Calculations on hexagonal Ga$_{2}$Ni$_{3}$Ge in P6/mmm with DFT-r2SCAN yield a total magnetic moment per atom of 0.0 μB per atom. Calculations on monoclinic BiAc$_{4}$Sb$_{3}$O$_{4}$ in Cm with r2SCAN+rVV10 yield a total magnetic moment per atom of 0.0 μB per atom. With DFT-r2SCAN, we obtain for monoclinic SnTi$_{2}$O$_{5}$ in P2$_{1}$/c a total magnetic moment per atom of 0.0 μB per atom. With DFT-PBE, we obtain for trigonal Al$_{2}$GaNi$_{2}$ in P$\bar{3}$m1 a total magnetic moment per atom of 0.0 μB per atom.